According to r2SCAN+rVV10, Cu4HfTe4 (R3m) has an enthalpy of formation of -0.34 eV atom⁻¹. According to r2SCAN, TiCd5 (Cmmm) has an enthalpy of formation of -0.01 eV atom⁻¹.